With r²SCAN+rVV10, we obtain for a lone Zn adatom on stepped Ir(111) at the B step (triangular microfacet) (remark: this method missed its lab check on barriers; the program warned about an electronic state) an E_d on the upper terrace (hop mechanism) of 0.162 eV, an E_a for hopping along the step foot of 0.300 eV and an excess energy of the hop-down transition state over the terrace-hop transition state of 0.038 eV. With DFT-PBEsol, we obtain for a lone Ta adatom on stepped Mg(0001) at the B step (triangular microfacet) (remark: the same calculation in r2SCAN+rVV10 missed its lab check on barriers) an E_d on the upper terrace (hop mechanism) of 0.140 eV.